formula & system & theory & remark & ν_res for phonon scattering [THz] \\
\hline
3C-SiC & Au incorporated on the C sublattice (Au_C), q = +3 & PBEsol (partly with r2SCAN force constants) + T-matrix & not checked against measurements; the defect's scattering is probably a little low; a weak resonance can come from the cell's size; from a small supercell, whose images affect the defect strongly & 2.3 \\